DFT results

C18H16N2O4 (space group P-1, #2) was studied in PET-OMat-S+D3(BJ) (machine-learned potential), where its lowest zone-center optical phonon frequency (negative if imaginary) equals 55.04 cm⁻¹.
Within DFT-PBEsol, LaHfP2 (space group R-3m, #166) is found to have a lowest zone-center optical phonon frequency (negative if imaginary) of 108.3 cm⁻¹.
Cd2Hg2SSe3 (space group P3m1, #156) was studied in DFT-PBEsol, where its lowest zone-center optical phonon frequency (negative if imaginary) equals 20.17 cm⁻¹.
Within MACE-MPA-0 (machine-learned potential), BaAl2ZrO6 (space group P21/c, #14) is found to have a lowest zone-center optical phonon frequency (negative if imaginary) of -55.05 cm⁻¹.
Within DFT-r2SCAN, Mg6TeSe5 (space group C2/m, #12) is found to have a lowest zone-center optical phonon frequency (negative if imaginary) of 75.51 cm⁻¹.
Rh3Ni (space group R-3m, #166) was studied in MACE-MPA-0 (machine-learned potential), where its lowest zone-center optical phonon frequency (negative if imaginary) equals 92.29 cm⁻¹.
Within rVV10, YFeC2 (space group P4/nmm, #129) is found to have a lowest zone-center optical phonon frequency (negative if imaginary) of 109.5 cm⁻¹.
Within PET-OMAD-S (machine-learned potential), Sn2Mg2SeTe3 (space group R-3m, #166) is found to have a lowest zone-center optical phonon frequency (negative if imaginary) of 52.21 cm⁻¹.
Ga5Al3Se7S (space group P3m1, #156) was studied in PET-OMat-S+D3(BJ) (machine-learned potential), where its lowest zone-center optical phonon frequency (negative if imaginary) equals 13.37 cm⁻¹.
Within PET-OMat-S (machine-learned potential), B2Al4N3As3 (space group P3m1) is found to have a lowest zone-center optical phonon frequency (negative if imaginary) of -103.3 cm⁻¹.
PdNiSi (space group P4/nmm, #129) was studied in SevenNet-l3i5 (machine-learned potential), where its lowest zone-center optical phonon frequency (negative if imaginary) equals 85.68 cm⁻¹.
Within DFT-r2SCAN, Sr2CdGeN (space group P21/m, #11) is found to have a lowest zone-center optical phonon frequency (negative if imaginary) of 39.08 cm⁻¹.
GaAl3P3Bi (space group R3m) was studied in MACE-MPA-0 (machine-learned potential), where its lowest zone-center optical phonon frequency (negative if imaginary) equals 80.76 cm⁻¹.
Within DFT-PBEsol, CdHg2ZnS4 (space group P3m1, #156) is found to have a lowest zone-center optical phonon frequency (negative if imaginary) of 20.94 cm⁻¹.
Rh2CuAl3 (space group P4/mmm, #123) was studied in DFT-PBEsol, where its lowest zone-center optical phonon frequency (negative if imaginary) equals 113.3 cm⁻¹.
Within MACE-MPA-0 (machine-learned potential), In4AlSb4As (space group I-4m2) is found to have a lowest zone-center optical phonon frequency (negative if imaginary) of 37.92 cm⁻¹.
Within r2SCAN+D3(BJ), C12H12S4 (space group P21/c, #14) (P = 1 GPa) is found to have a lowest zone-center optical phonon frequency (negative if imaginary) of 23.39 cm⁻¹.
Au3Cu4In2 (space group C2/m, #12) was studied in DFT-r2SCAN, where its lowest zone-center optical phonon frequency (negative if imaginary) equals 39.50 cm⁻¹.
Within PET-MAD-S 1.6 (machine-learned potential), Ge2SnSSe2 (space group P-3m1, #164) is found to have a lowest zone-center optical phonon frequency (negative if imaginary) of -103.0 cm⁻¹.
Within DFT-PBEsol, HfTa2W8 (space group C2/m, #12) is found to have a lowest zone-center optical phonon frequency (negative if imaginary) of 101.7 cm⁻¹.
Within DFT-PBEsol, Sr2UPbO6 (space group Fm-3m, #225) is found to have a lowest zone-center optical phonon frequency (negative if imaginary) of -220.1 cm⁻¹.
NbMnPd6 (space group P4/mmm, #123) was studied in DFT-r2SCAN, where its lowest zone-center optical phonon frequency (negative if imaginary) equals 85.14 cm⁻¹.
Within DFT-PBEsol, Fe2CoGe (space group P4/mmm) is found to have a lowest zone-center optical phonon frequency (negative if imaginary) of 154.8 cm⁻¹.
Within SevenNet-l3i5 (machine-learned potential), CaZn2O3 (space group Immm, #71) is found to have a lowest zone-center optical phonon frequency (negative if imaginary) of -123.5 cm⁻¹.
Within PET-OMAD-S (machine-learned potential), WTa2Mo2C5 (space group R3m, #160) is found to have a lowest zone-center optical phonon frequency (negative if imaginary) of 40.29 cm⁻¹.
Pb2Hg2S3Te (space group Amm2, #38) was studied in PET-MAD-S 1.6 (machine-learned potential), where its lowest zone-center optical phonon frequency (negative if imaginary) equals -34.65 cm⁻¹.
Within SevenNet-l3i5 (machine-learned potential), Ba3HfMn2O9 (space group P3m1, #156) is found to have a lowest zone-center optical phonon frequency (negative if imaginary) of 96.20 cm⁻¹.
Within MACE-MPA-0 (machine-learned potential), Mg2ScPt9 (space group R-3m) is found to have a lowest zone-center optical phonon frequency (negative if imaginary) of -42.15 cm⁻¹.
FePd3 (space group I4/mmm, #139) was studied in DFT-r2SCAN, where its lowest zone-center optical phonon frequency (negative if imaginary) equals 137.1 cm⁻¹.
Within MACE-MPA-0 (machine-learned potential), Sc4RuAu2Ga (space group R-3m, #166) is found to have a lowest zone-center optical phonon frequency (negative if imaginary) of 48.62 cm⁻¹.
FeNi5 (space group Cmmm, #65) was studied in PET-OMat-S (machine-learned potential), where its lowest zone-center optical phonon frequency (negative if imaginary) equals 183.0 cm⁻¹.
Within MACE-MPA-0 (machine-learned potential), Ca2HfTi3Ir4 (space group C222, #21) is found to have a lowest zone-center optical phonon frequency (negative if imaginary) of 68.89 cm⁻¹.